DFT results

A Si atom (bonded to O and 3 C) of intact adsorbed SiMe3(OH) on bare Ru(0001) surface (coverage 0.99 per nm²) was studied in PBEsol ΔSCF on r2SCAN+rVV10 geometries (remark: not checked against measurements; the hole is probably overscreened in this small cell), where its core-level Si 2p3/2 binding-energy shift (relative to Si bonded to O and 3 C in gaseous SiMe3(OH), after adding the adsorbate-free surface's work function) equals -0.23 eV.
the gas-phase dissociative electron attachment e⁻ + ZnEt(OEt) → ZnEt⁻ + OEt was studied in PBE0-D3(BJ)//ωB97X-D3(BJ) (remark: not checked against measurements; a structure keeps a stray imaginary mode), where its 0 K thermochemical limit for the reaction equals 2.74 eV.
Mg located at the Σ7 (321)[-111] symmetrical tilt grain boundary in body-centred cubic Mo (substituting on the most open Mo site, one solute atom per 0.93 nm²) was studied in DFT-r2SCAN (remark: this method missed its lab check), where its segregation energy ΔE_seg from a bulk Mo substitutional site (negative if bound) equals -0.50 eV.
An O atom (bonded to 4 In; 2.70 Å from the defect) at an O vacancy (charge 0; the missing O was bonded to 1 In and 3 Zn; nearest metals In at 1.3 Å, Zn at 1.7 Å, Zn at 2.4 Å, Zn at 2.6 Å and Zn at 3.5 Å) in amorphous In-Zn oxide (In:Zn = 1:2) was studied in HSE06 on r2SCAN geometries (remark: such values missed their lab check; a learned potential made the glass), where its nuclear quadrupole coupling constant C_Q of ¹⁷O equals -2.42 MHz.
a free-standing (112) film of 8 cation layers cut from tetragonal (P42/nmc) Hf0.5Zr0.5O2 (indexed on a 3.6 × 3.6 × 5.2 Å cell, Hf and Zr in alternate planes, with 3 NH3 taken up on each face per 37 Å² cell) was studied in r2SCAN on r2SCAN+rVV10 geometries (remark: not checked against measurements; it may have no barrier to the lower form; only metastable), where its surface energy σ (mean of both faces, relative to the crystal and free NH3 at 0 K) equals 0.44 J m-2 and its relative energy ΔE taking the bulk m-phase (P21/c) and isolated NH3 at 0 K as zero equals 239.2 meV per cation.
The reaction Hf* + 4 F* + 4 Hhfac(g) → Hf vacancy + Hf(hfac)4(g) + 4 HF(g) at a top Hf atom (originally bonded to 6 F) on (100) facet of HfF4 (1.52 nm² cell) was studied in RPBE//r2SCAN+rVV10 (remark: r2SCAN+rVV10 missed its lab check on which materials etch), where its energy of the overall reaction per atom removed equals 2.11 eV.
Within r2SCAN with spin–orbit coupling, bcc W (r2SCAN structure) is found to have a G/A (ballistic) across (001) of 0.764 ×10¹⁵ S/m², a G/A (ballistic) across (110) of 0.695 ×10¹⁵ S/m² and a G/A (ballistic) across (111) of 0.734 ×10¹⁵ S/m².
the rupture of the Si–Cl bond in SiH3-Cl on reaction with F⁻ in aqueous medium (3 further explicit waters, etchant at 1 mol/L, associative path) was studied in r2SCAN-D4/SMD//B3LYP-D4 (remark: this method missed its lab check; rough, as its top isn't a saddle), where its Gibbs free energy of activation ΔG‡ at 25 °C for the greatest climb from the reactants or any previously reached minimum equals 28.7 kJ mol⁻¹ and its lg(k/s⁻¹) per bond from Eyring theory at 25 °C and c(etchant) = 1 mol/L equals 7.8.
An O atom (bonded to 3 In and 1 Ga; 3.90 Å from the defect) at interstitial H (charge -1; as H on metal; nearest metals In at 1.8 Å, Ga at 2.6 Å, Zn at 2.7 Å, Zn at 2.7 Å and In at 2.7 Å) in In-Ga-Zn oxide (amorphous, 2:1:1 metal atomic ratio) was studied in HSE06 on r2SCAN geometries (remark: such values missed their lab check; a learned potential made the glass; usually not the lowest form at this charge; includes a lasting rearrangement of the glass), where its nuclear quadrupole coupling constant C_Q of ¹⁷O equals 2.72 MHz.
Within DD-r2SCAN, a B_Si center in alpha-quartz SiO2 (space group P3_221, trigonal) (net spin 1 μB at charge 0 and 0 μB at charge -1) (remark: such values missed their lab check) is found to have an Eem^vert (e⁻ capture, initial q = 0) of 4.02 eV, a vertical optical transition energy for electron ionization at q = -1 of 8.62 eV, a vertical emission energy for radiative hole capture at charge state -1 of 1.96 eV and a vertical optical ionization energy, hole to the valence band, initial charge state 0 of 6.56 eV.
Within DFT-r2SCAN, Lu2CoGa8 (space group P4/mmm, tetragonal) is found to have an a of 4.145 Å and a unit-cell parameter c of 10.838 Å. Experimentally, Lu2CoGa8 (P4/mmm) has a = 4.178, c = 10.87 Å (Ho2CoGa8 type).
the gas-phase dissociative ionization e⁻ + GeH2(thf) → GeH2 + THF⁺ + 2 e⁻ (thf: tetrahydrofuran) was studied in B2GP-PLYP-D3(BJ)//ωB97X-D3(BJ) (remark: not checked against measurements), where its 0 K thermochemical limit for the reaction equals 10.14 eV.